Simulation summary

compound  space group  case  functional  remark  surface energy [J m⁻²]
IrPt8  No. 139  (1 1 0) facet, t_film = 17.6 Å  r2SCAN meta-GGA  -  2.0
Cu2FeNi  No. 99  (1 1 0) facet, t_film = 7.1 Å  DFT-LDA  doubtful: it includes the strain energy of another functional's geometry  2.4
NiCu4Al5  P4/mmm  (101) surface, 8.7 Å film  DFT-LDA  doubtful: it includes the strain energy of another functional's geometry  1.7
Cd3Se2Te  No. 44  (0 1 0) facet, t_film = 13.2 Å  MACE-MPA-0 (machine-learned potential)  -  0.3
Ba2Fe2OSe2F2  I4/mmm  (100) surface, 6.2 Å film  CHGNet 0.3.0 (machine-learned potential)  -  0.4
Sc4AsSe4  I4/m  (001) surface, 8.1 Å film  MACE-MPA-0 (machine-learned potential)  -  0.4
TiCo  Pnma  (100) surface, 10.4 Å film  r2SCAN+rVV10  -  2.7
Al3CoTa2  No. 194  (10-10) facet, t_film = 13.2 Å  r2SCAN meta-GGA  -  2.2
ordered AlP0.6Sb0.4  No. 44  (1 0 0) facet, t_film = 8.1 Å  r2SCAN meta-GGA  -  0.8
NbVO5  P4/nmm  (100) surface, 10.2 Å film  optPBE-vdW  doubtful: it includes the strain energy of another functional's geometry  0.8
CaNb2O6Sr  No. 121  (1 0 0) facet, t_film = 11.2 Å  r2SCAN meta-GGA  -  1.4
H4Na2Pd  No. 139  (1 0 0) facet, t_film = 13.1 Å  DFT (PBEsol)  -  0.4